{"formula": "scandium rhodium copper boride Sc2Rh5CuB2", "sg": "P4/mbm, no. 127", "case": "Li_Cu center, substitution level 1/4", "xc": "r2SCAN+rVV10", "DOS near EF (about ±0.4 eV) [states/eV per atom]": 0.438}
{"formula": "potassium gold phosphide K5AuP2", "sg": "R-3m, no. 166", "case": "(11-20) surface, 13.9 Å thick layer", "xc": "mBEEF", "computed smallest valence-to-conduction band gap at the same k-point [eV]": 0.285}
{"formula": "intermetallic PtCuAl(1 1 0) slab", "sg": "F-43m, no. 216", "case": "6.1 Å thick layer", "xc": "r2SCAN+SOC", "WF [eV]": 4.57}
{"formula": "Bi2S3Sb2Te3", "case": "two-dimensional structure", "xc": "DFT (LDA)", "electron affinity χ [eV]": 4.97}
{"formula": "intermetallic Ta4W5Mo(1 1 0) slab", "sg": "P4/mmm, no. 123", "case": "6.8 Å thick layer", "xc": "DFT-r2SCAN", "surface energy σ [J/m2]": 3.28}
{"formula": "BiCu2GeHf2SbSi", "sg": "I212121, no. 24", "xc": "r2SCAN+SOC", "DOS near EF (about ±0.4 eV) [states/eV per atom]": 0.227}
{"formula": "intermetallic NpFe4Al8", "sg": "I4/mmm, no. 139", "case": "Si_Al center (14-fold site), 6.25% Si substitution", "xc": "DFT-HSE06", "DOS near EF (about ±0.4 eV) [states/eV per atom]": 0.350, "spin polarization P close to the Fermi level [%]": -24.52, "net spin magnetisation per cell [Bohr magnetons]": 26.75, "largest local spin magnetic moment μ_spin [Bohr magnetons]": 3.541}
{"formula": "In2PSb(1 0 0) slab", "sg": "C2, no. 5", "case": "10.9 Å thick layer", "xc": "DFT-r2SCAN", "electron affinity χ [eV]": 3.99}
{"formula": "magnesium lead sulfide MgPb2S3", "sg": "P-3m1, no. 164", "case": "(10-10) surface, 13.8 Å thick layer", "xc": "r2SCAN+SOC", "remark": "doubtful: it includes the strain energy of another functional's geometry", "surface energy σ [J/m2]": 0.41}
{"formula": "C2InNb4P", "sg": "P-6m2, no. 187", "xc": "r2SCAN+SOC", "remark": "doubtful: it includes the strain energy of another functional's geometry", "enthalpy of formation [eV per atom]": -0.75}
{"formula": "intermetallic RhIn4(0 0 1) slab", "sg": "P4/mmm, no. 123", "case": "17.9 Å thick layer", "xc": "DFT-HSE06", "remark": "doubtful: it includes the strain energy of another functional's geometry", "surface energy σ [J/m2]": 0.58}
{"formula": "intermetallic BaMg2Ag2Ga2(10-11) slab", "sg": "R-3m, no. 166", "case": "7.8 Å thick layer", "xc": "optPBE-vdW", "WF [eV]": 3.91}
{"formula": "BiBrMnS2(1 0 0) slab", "sg": "C2/m, no. 12", "case": "12.5 Å thick layer", "xc": "r2SCAN+rVV10", "remark": "not the ground state", "computed energy band gap [eV]": 0.55}
{"formula": "N4OTi8", "sg": "P-4m2, no. 115", "case": "Cl_N center (site 2 of 3), substitution level 1/8", "xc": "HSE12s", "DOS near EF (about ±0.4 eV) [states/eV per atom]": 0.454}
{"formula": "intermetallic AgCu3", "sg": "R-3m, no. 166", "xc": "DFT-PBEsol", "DOS near EF (about ±0.4 eV) [states/eV per atom]": 0.293}
{"formula": "intermetallic CaCu2Al2(1 0 0) slab", "sg": "I4/mmm, no. 139", "case": "4.1 Å thick layer", "xc": "HISS", "remark": "doubtful", "DOS near EF (about ±0.2 eV) [states/eV per atom]": 0.453}